A dilute Mg solute in Hf4TaN4 (space group I4/m) was studied in r2SCAN, where its enthalpy of solution of Mg equals 0.74 eV, its solution energy of Mg at the solubility limit equals 0.74 eV and its volume change per Mg solute atom equals 1.0 Å3.